DFT results

[Al(NO3)(OH)(H2O)4]+ in aqueous media (octahedral, singlet, ligand bound by 1 O; ligand, in any protonation state: nitrate) was studied in ωB97M-V/SMD//B3LYP-D4 with no outer waters, where its HOMO energy equals -10.958 eV, its LUMO energy (may be a diffuse state) equals 0.402 eV, its continuum solvation energy equals -419.8 kJ/mol and its dipole moment (about the center of mass) equals 18.22 D.

Within rev-vdW-DF2, CH3O adspecies on the Si termination of Mo3Si(110) is found to have a net Bader charge on the adsorbate of -0.80 e, a work function change on adsorption (one adsorbate per 1.35 nm²) of -0.07 eV and a highest harmonic wavenumber of the adsorbate of 3010 cm-1.